Simulation summary

CaLa$_{2}$ZrO$_{6}$ (space group P2$_{1}$/c, monoclinic)
functional: DFT-PBEsol
volume: 14.3 Å^3/atom

TaMoAs$_{4}$ (space group Cm, monoclinic)
functional: DFT (r2SCAN)
average DOS within approximately ±0.4 eV of the Fermi level: 0.424 states/eV per atom

CuIn (10$\bar{1}$0) (space group P6/mmm, hexagonal), 10.7 Å thick film
functional: DFT-PBEsol
vacuum work function: 4.39 eV

vanadium diselenide (VSe$_{2}$) (space group Cmce, orthorhombic)
functional: rVV10
average DOS within approximately ±0.4 eV of the Fermi level: 0.438 states/eV per atom
spin polarization around the Fermi energy: -34.41 %
max. atomic spin moment m$_{s}$: 0.921 μB

RuCo2Ni (space group R3m)
functional: hybrid DFT (HSE06)
remark: doubtful: the run may have ended in a false, metastable or unconverged electronic or spin state
magnetization M: 1.46 μB/atom

scandium(III) sulfide (Sc$_{2}$S$_{3}$) (space group C2/c, monoclinic), (010) slab, 21.7 Å thick film
functional: DFT (r2SCAN)
calculated bandgap energy: 1.53 eV
experiment: bulk Sc2S3 (Fddd): band gap = 2.8 eV

Ba$_{3}$Pb$_{5}$ (space group Cmcm, orthorhombic), substitutional Ga impurity at the Pb site (GaPb) (11-fold site), 1 of 20 replaced
functional: DFT (LDA)
remark: doubtful: it includes the strain energy of another functional's geometry
substitution energy E$_{sub}$: 0.30 eV

TiPt$_{4}$Se$_{10}$ (space group P$\bar{3}$m1, trigonal), neutral vacancy on the Pt sublattice (VPt) (site 1 of 2), 45-atom supercell
functional: HSE06+D3(BJ)
average DOS within approximately ±0.4 eV of the Fermi level: 0.244 states/eV per atom

Sc$_{2}$Pd$_{2}$Ga (100) (space group Immm, orthorhombic), 8.5 Å thick film
functional: vdW-DF3-opt1
average DOS within approximately ±0.2 eV of the Fermi level: 0.789 states/eV per atom

Ta$_{2}$Pd (110) (space group Fmmm, orthorhombic), 13.8 Å thick film
functional: r²SCAN+SOC
vacuum work function: 4.26 eV

ErMnO3 (space group Pnma), (100) surface, 8.2 Å film
functional: DFT-PBEsol
remark: doubtful
magnetization M: 0.93 μB/atom

A15 V$_{3}$Pt
functional: MACE-MPA-0 (machine-learned potential)
ΔH$_{f}$: -0.43 eV atom⁻¹

InAl$_{5}$Sb$_{6}$ (space group Pm, monoclinic), neutral antisite Sb on the Al sublattice (SbAl) (site 5 of 5), 24-atom cell, μ$_{i}$ = μ$_{i}$(pure element)
functional: r²SCAN+rVV10
remark: doubtful: it includes the strain energy of another functional's geometry
defect formation enthalpy ΔH$_{f}$: 1.94 eV

Pd$_{2}$NiTe$_{6}$ (space group C2/m, monoclinic)
functional: DFT-PBEsol
lowest zone-center optical phonon frequency (negative if imaginary): 45.58 cm-1

GaAlP$_{2}$ (100) (space group C2/m, monoclinic), 19.3 Å thick film
functional: r²SCAN+D4
E$_{vac}$ − E$_{CBM}$: 3.94 eV

Ba$_{2}$CaBiO$_{6}$ (11$\bar{2}$0) (space group R$\bar{3}$, rhombohedral), 12.3 Å thick film
functional: HISS
average DOS within approximately ±0.2 eV of the Fermi level: 0.629 states/eV per atom

InSb$_{2}$Se (100) (space group P$\bar{1}$, triclinic), 8.0 Å thick film
functional: DFT-PBEsol
nearest-neighbor distance averaged over all atoms: 2.720 Å
slab thickness between the outermost nuclei: 7.046 Å
shortest interatomic distance: 2.577 Å

MgCuIn$_{4}$ (space group I4/mcm, tetragonal), substitutional Cd impurity at the Mg site (CdMg), 1 of 4 replaced
functional: DFT (r2SCAN)
substitution energy E$_{sub}$: 0.27 eV

Lu$_{4}$Se$_{3}$S (space group Pm$\bar{3}$m, cubic), neutral vacancy on the Lu sublattice (VLu) (next to 6 Se), 32-atom cell, μ$_{i}$ = μ$_{i}$(pure element)
functional: DFT-PBEsol
defect formation enthalpy ΔH$_{f}$: -0.25 eV

CuC$_{4}$NH$_{3}$I (space group P$\bar{1}$, triclinic)
functional: mBEEF
CBM effective mass: 2.93 m0

V$_{8}$Ga$_{2}$PbSi (space group I4/mmm, tetragonal)
functional: DFT-PBEsol
volume: 14.0 Å^3/atom

Y2Au2Zn2Hg (space group C2/m)
functional: hybrid DFT (HSE06)
average DOS within approximately ±0.4 eV of the Fermi level: 0.405 states/eV per atom
mixing energy relative to Y$_{2}$Au$_{2}$Zn$_{3}$ and Y$_{2}$Au$_{2}$Hg$_{3}$ in the C2/m structure: -16.68 meV atom⁻¹

MgV$_{2}$O$_{4}$ (space group Imma, orthorhombic), substitutional Al impurity at the Mg site (Al$_{\mathrm{Mg}}$), 1 of 4 replaced
functional: DFT (r2SCAN)
substitution energy E$_{sub}$: -0.33 eV

Fr$_{2}$NaFeCl$_{6}$ (110) (space group Fm$\bar{3}$m, cubic), 11.0 Å thick film
functional: hybrid DFT (HSE06)
γ$_{surf}$: 0.19 J/m^2

modified-fluorite ruthenium dioxide
functional: PBEsol+DMFT
largest persistent d-electron local moment in the paramagnet: 0.535 μB
maximum instantaneous local moment of a d shell: 1.678 μB

Cd2HgS3 (space group Cmc21), (100) surface, 6.2 Å film
functional: hybrid DFT (HSE06)
E$_{vac}$ − E$_{CBM}$: 3.89 eV

Cs$_{3}$GaF$_{6}$ (space group R$\bar{3}$, rhombohedral)
functional: PET-MAD-S 1.6 (machine-learned potential)
lowest zone-center optical phonon frequency (negative if imaginary): 39.21 cm-1

Ti3Nb2Al2C3 (space group R-3m), neutral C interstitial, 40-atom cell, from the pure elements
functional: DFT-PBEsol
defect formation enthalpy ΔH$_{f}$: 1.38 eV

Na$_{2}$ZnSiSe$_{4}$ (space group I$\bar{4}$, tetragonal)
functional: DFT-PBEsol
unit-cell parameter a: 6.652 Å
lattice parameter c: 9.089 Å
mass per unit volume: 3.760 g/cc
nearest-neighbor distance averaged over all atoms: 2.459 Å
shortest interatomic distance: 2.282 Å

MoW5Si2 (space group P-4m2)
functional: PET-OMat-S (machine-learned potential)
volume: 15.1 Å^3/atom

LaO$_{2}$ (010) (space group C2/m, monoclinic), 4.1 Å thick film
functional: DFT (r2SCAN)
calculated direct gap E$_{g}$,dir: 3.433 eV

matlockite-type gadolinium oxychloride (100), 9.7 Å thick film
functional: hybrid DFT (HSE06)
magnetization M: 2.33 μB/atom